First-principles data

monoclinic SrZrGeO5 (C2/c) was studied in DFT-LDA, where its calculated widest band gap in the vicinity of the Fermi level equals 3.629 eV and its calculated E_LUMO − E_HOMO equals 3.629 eV. Within DD-r2SCANH, orthorhombic CaLaCuTe3 (Cmcm) is found to have a calculated widest band gap in the vicinity of the Fermi level of 1.650 eV and a calculated E_LUMO − E_HOMO of 1.650 eV. A neutral S vacancy (site 5 of 6) in Zn7S6Te (Cm) (42-atom cell) was studied in MS1, where its calculated widest band gap in the vicinity of the Fermi level equals 1.656 eV and its calculated E_LUMO − E_HOMO equals 1.656 eV. Barium on the cesium site (Ba_Cs) in tetragonal Cs2AgF5 (P4/mmm) (25% Ba doping) was studied in HSE06 hybrid DFT (remark: doubtful: the moment doesn't fit the electron count, so bands are partly filled on this k-mesh), where its calculated widest band gap in the vicinity of the Fermi level equals 3.448 eV, its calculated E_LUMO − E_HOMO equals 0.000 eV, its net spin magnetization integrated over the cell equals 2 Bohr magnetons and its maximum site-projected spin moment equals 0.538 Bohr magnetons. Zn substituting for Ga (site 2 of 2) in Ga3AlAs2Sb2 (C2) (1 in 12) was studied in HSE06 hybrid DFT, where its calculated widest band gap in the vicinity of the Fermi level equals 1.178 eV and its calculated E_LUMO − E_HOMO equals 0.000 eV. A neutral bromine antisite on the iodine site (Br_I) in monoclinic ordered MnClBr0.5I0.5 (Cm) (24 atoms/cell) was studied in r2SCAN+rVV10, where its calculated widest band gap in the vicinity of the Fermi level equals 2.219 eV and its calculated E_LUMO − E_HOMO equals 2.219 eV. Within HSE06 hybrid DFT, Se substituting for Te (site 3 of 5) in TlGe3SbTe5 (Cm) (1 in 15) is found to have a calculated widest band gap in the vicinity of the Fermi level of 0.636 eV and a calculated E_LUMO − E_HOMO of 0.636 eV. tetragonal Ga4GeSb2Se (I-42m) was studied in r2SCANh, where its calculated widest band gap in the vicinity of the Fermi level equals 0.840 eV and its calculated E_LUMO − E_HOMO equals 0.840 eV. Arsenic on the phosphorus site (As_P) in triclinic AuPSe4 (P-1) (on 1 of 6 sublattice sites) was studied in EV93, where its calculated widest band gap in the vicinity of the Fermi level equals 1.071 eV and its calculated E_LUMO − E_HOMO equals 1.071 eV. Within RS-DDH, nickel on the silver site (Ni_Ag) (site 2 of 2) in orthorhombic Ag3PSe4 (Pmn2_1) (on 1 of 12 sublattice sites) is found to have a calculated widest band gap in the vicinity of the Fermi level of 1.228 eV, a calculated E_LUMO − E_HOMO of 1.228 eV, a net spin magnetization integrated over the cell of 1 Bohr magnetons and a maximum site-projected spin moment of 0.896 Bohr magnetons. triclinic Ba2Ga4PSe7 (P1) (middle dopant pair) was studied in HSE06 hybrid DFT, where its calculated widest band gap in the vicinity of the Fermi level equals 2.020 eV, its calculated E_LUMO − E_HOMO equals 2.020 eV and its binding energy Eb of the defect pair (negative for attraction) equals -1.194 eV. Boron on the germanium site (B_Ge) in thortveitite-type Sc2Ge2O7 (on 1 of 6 sublattice sites) was studied in DSH (remark: doubtful), where its calculated widest band gap in the vicinity of the Fermi level equals 4.302 eV.